compound  system  functional  remark  +1/0 trap level above the valence band edge of 4H-SiC [eV]
interstitial H near the interface of nitrided SiO2 on 4H-SiC(11-20)  1.5 Å into the 4H-SiC from interface 2, bonded to 1 N at charge +1, bonded to 2 Si at charge -1  TASK  one site in one model; a metastable level in HSE06; the same calculation in HSE06 missed its lab check  1.66